Calculated properties

Calculations on CaTiZnGa in F-43m, no. 216 (fixed CaScZnGa cell) with SCAN+rVV10 yield a density of states within about 0.2 eV of the Fermi energy of 0.740 states/eV per atom, an average band velocity magnitude at EF of 2.727 10⁵ m/s, a spin polarisation of the electronic states near the Fermi level of 52.14 % and a largest local magnetic moment (spin contribution) of 1.061 μ_B.
Calculations on Hf2TaVC4 in Cmmm with TPSS yield a density of states within about 0.2 eV of the Fermi energy of 0.411 states/eV per atom.
With AM05, we obtain for ZrRh3 in Pm-3m (on the lattice of TiRh3) a density of states within about 0.2 eV of the Fermi energy of 0.812 states/eV per atom and an average band velocity magnitude at EF of 4.726 10⁵ m/s.
Calculations on In3TeIS in P3m1 (on the lattice of In3TeSeS) with DFT-PBEsol (remark: doubtful) yield a density of states within about 0.2 eV of the Fermi energy of 0.441 states/eV per atom.
Calculations on MgSnZn2Te4 in C2/m with DFT-HSE06 yield a density of states within about 0.2 eV of the Fermi energy of 0.092 states/eV per atom, a Voigt–Reuss–Hill shear modulus of 24.24 GPa, an E_Hill of 63.13 GPa, an isotropic Poisson ratio (VRH) of 0.302, an isotropic aggregate VP of 3.708 km s⁻¹ and a S-wave velocity of the polycrystalline material of 1.974 km s⁻¹.
Calculations on Cu5Si in P-62m, no. 189 with HISS yield a density of states within about 0.2 eV of the Fermi energy of 0.238 states/eV per atom.
Calculations on NbRh2 in Fd-3m, no. 227 with HSE12 yield a density of states within about 0.2 eV of the Fermi energy of 1.032 states/eV per atom.
Calculations on AlB2-type NbB2 in P6/mmm, no. 191 (under biaxial strain of -0.8% in the (10-10) plane) with DFT-HSE06 yield a density of states within about 0.2 eV of the Fermi energy of 0.278 states/eV per atom, an average band velocity magnitude at EF of 9.914 10⁵ m/s, an E_strained − E_unstrained of 2.384 meV atom⁻¹ and an average in-plane stress (tensile positive) of -5.632 GPa.
Calculations on BaNiSe3 in P63/mmc, no. 194 with TASK yield a density of states within about 0.2 eV of the Fermi energy of 0.398 states/eV per atom.
With DFT-r2SCAN, we obtain for BaLaNi2Ru2Ge4 in C222, no. 21 a density of states within about 0.2 eV of the Fermi energy of 0.542 states/eV per atom.
Calculations on inverse Heusler Fe2CoSi in F-43m with DFT-r2SCAN yield a density of states within about 0.2 eV of the Fermi energy of 0.521 states/eV per atom, an average band velocity magnitude at EF of 3.848 10⁵ m/s, a spin polarisation of the electronic states near the Fermi level of -7.90 % and a largest local magnetic moment (spin contribution) of 2.829 μ_B.
With MS-B86bl, we obtain for ZrPd2Ga in Fm-3m a density of states within about 0.2 eV of the Fermi energy of 0.644 states/eV per atom and an average band velocity magnitude at EF of 4.091 10⁵ m/s.
Calculations on TaIrAuNi in I-4m2, no. 119 with DFT-PBEsol yield a density of states within about 0.2 eV of the Fermi energy of 0.437 states/eV per atom, an average band velocity magnitude at EF of 4.617 10⁵ m/s, a Voigt–Reuss–Hill shear modulus of 112.5 GPa, an E_Hill of 296.2 GPa, an elastic constant C11 of 357.1 GPa and an elastic constant C12 of 236.2 GPa.
With TM, we obtain for In3Ga in Pm-3m, no. 221 (remark: doubtful: the k-mesh, or the interpolation on it, may be too coarse) a density of states within about 0.2 eV of the Fermi energy of 0.503 states/eV per atom and an average band velocity magnitude at EF of 11.56 10⁵ m/s.
Calculations on Pd3In in Pm-3m, no. 221 (-0.8% uniaxial deformation along [110]) with mBEEF yield a density of states within about 0.2 eV of the Fermi energy of 0.779 states/eV per atom, an average band velocity magnitude at EF of 3.711 10⁵ m/s, an E_strained − E_unstrained of 0.333 meV atom⁻¹ and a uniaxial stress σ (positive in tension) of -0.863 GPa.
Calculations on Sc3GaO in P63/mmc with HSE12s yield a density of states within about 0.2 eV of the Fermi energy of 0.864 states/eV per atom.
With DFT-r2SCAN, we obtain for InGa2Al in R-3m, no. 166 a density of states within about 0.2 eV of the Fermi energy of 0.402 states/eV per atom, an average band velocity magnitude at EF of 12.13 10⁵ m/s, an isotropically averaged Drude plasma energy of 10.44 eV, an ωp (basal plane) of 10.46 eV, a c-axis unscreened plasma energy of 10.39 eV and an orientation-averaged ρλ product of 6.511 10⁻¹⁶ Ω m².
With DFT-HSE06, we obtain for Ta4Mn in I4/m a density of states within about 0.2 eV of the Fermi energy of 0.605 states/eV per atom.
Calculations on AgAu in P4/nmm, no. 129 (fixed AgIn cell) with DFT-HSE06 yield a density of states within about 0.2 eV of the Fermi energy of 0.266 states/eV per atom.
With DFT-r2SCAN, we obtain for Cd2Ag3 in Immm (-3% uniaxial strain along [001]) a density of states within about 0.2 eV of the Fermi energy of 0.267 states/eV per atom, an E_strained − E_unstrained of 4.244 meV atom⁻¹ and a uniaxial stress σ (positive in tension) of -2.510 GPa.
Calculations on FeP in Cmcm with DFT-PBEsol yield a density of states within about 0.2 eV of the Fermi energy of 0.655 states/eV per atom and an average band velocity magnitude at EF of 3.511 10⁵ m/s.
Calculations on LaGa6Al in P4/mmm with BEEF-vdW (remark: doubtful) yield a density of states within about 0.2 eV of the Fermi energy of 0.406 states/eV per atom.
Calculations on Zr4NiCo in I422, no. 97 with mBEEF yield a density of states within about 0.2 eV of the Fermi energy of 1.114 states/eV per atom.
With DFT-PBEsol, we obtain for Ru4CuAl5 in P4/mmm, no. 123 a density of states within about 0.2 eV of the Fermi energy of 0.588 states/eV per atom, a Voigt–Reuss–Hill shear modulus of 104.0 GPa, an E_Hill of 265.3 GPa, an elastic constant C11 of 301.3 GPa, an elastic constant C12 of 153.9 GPa and an elastic constant C13 of 135.9 GPa.